First-principles data

r²SCAN predicts that Sr3Mg3Ag8 intermetallic (Immm) has a mean Bader basin volume (Sr) of 20.2 Å³, a mean Bader basin volume (Mg) of 10.7 Å³ and a mean Bader basin volume (Ag) of 29.7 Å³.